r²SCAN on HSE06 geometries run on monoclinic HfO2, vanadium dopant on a Hf site, charge 0, spin 1/2, about C1 symmetry, nucleus: O with 3 Hf at 2.14 to 2.25 Å and 1 V at 2.18 Å, 2.18 Å from the atom with the most spin (remark: in a test radical the isotropic part was over 25% off the all-electron value) finished: isotropic ¹⁷O hyperfine coupling a = 0.81 MHz, axial ¹⁷O hyperfine coupling b (A∥ = a + 2b) = -2.78 MHz
hybrid DFT (HSE06) run on alpha-Al2O3 [R-3c], N on O's site next to interstitial Cu, charge +3, spin 3/2, about C1 symmetry, nucleus: O with 4 Al at 1.89 to 2.17 Å and 1 Cu at 1.93 Å, 2.75 Å from the atom with the most spin finished: isotropic ¹⁷O hyperfine coupling a = -14.7 MHz, axial ¹⁷O hyperfine coupling b (A∥ = a + 2b) = -9.13 MHz, net spin on the atom (in its Voronoi cell) = 0.154 electrons, net s spin on the atom (in its PAW sphere) = 0.006 electrons, net p spin on the atom (in its PAW sphere) = 0.135 electrons
DD-PBE0 on HSE06 geometries run on ordered Hf0.5Zr0.5O2 [Pc], Y dopant on a Hf site complexed with an Al dopant on a Zr site, polar orthorhombic phase, Hf and Zr in alternate (001) planes, charge -1, spin 1/2, about C1 symmetry, nucleus: O with 2 Zr at 2.02 to 2.26 Å and 1 Hf at 2.14 Å, 2.59 Å from the atom with the most spin (remark: this charge is never the stable one) finished: isotropic ¹⁷O hyperfine coupling a = -13.7 MHz, axial ¹⁷O hyperfine coupling b (A∥ = a + 2b) = -13.5 MHz, quadrupole coupling eQVzz/h of ¹⁷O = 1.69 MHz, net spin on the atom (in its Voronoi cell) = 0.077 electrons
hybrid DFT (HSE06) run on monoclinic ZrO2 [P2_1/c], Mg dopant on a Zr site complexed with a Hf dopant on a Zr site, charge -1, spin 1/2, about C1 symmetry, nucleus: O with 1 Mg at 2.18 Å, 1 Zr at 2.20 Å and 1 Hf at 2.23 Å, with the most spin (remark: this charge is never the stable one) finished: isotropic ¹⁷O hyperfine coupling a = -44.3 MHz, axial ¹⁷O hyperfine coupling b (A∥ = a + 2b) = -128 MHz, quadrupole coupling eQVzz/h of ¹⁷O = -15.2 MHz, field-gradient asymmetry η = 0.07, net spin on the atom (in its Voronoi cell) = 0.877 electrons, net s spin on the atom (in its PAW sphere) = 0.012 electrons
r²SCAN on HSE06 geometries run on periclase (MgO), missing O atom complexed with a N dopant on an O site, charge +2, spin 1/2, about C2 symmetry, nucleus: O with 6 Mg at 2.07 to 2.17 Å, 2.9 Å from the atom with the most spin, mean of 2 alike (remark: in a test radical the isotropic part was over 25% off the all-electron value) finished: isotropic ¹⁷O hyperfine coupling a = -4.35 MHz, axial ¹⁷O hyperfine coupling b (A∥ = a + 2b) = -4.20 MHz